Calculated properties

The band of the antisymmetric Si-O stretch of O bonded to two Si (one mode per cell) at the reacting site after the step O-H* + SiMe3(OMe) → O-SiMe2(OMe)* + CH4 on low-cristobalite SiO2(101) (single-silanol coverage: 4.9 nm⁻²) (cell area 1.6 nm²) was studied in DFT (PBEsol) (remark: the product may have lower forms), where its mean bond length ⟨r⟩ of the stretching bonds equals 1.618 Å.